First-principles data

AlBa2 (P-62m)
functional: HSE06
formation energy: -0.06 eV per atom

OSe3Zn2 (Pn-3m)
functional: LDA
formation energy: 0.07 eV per atom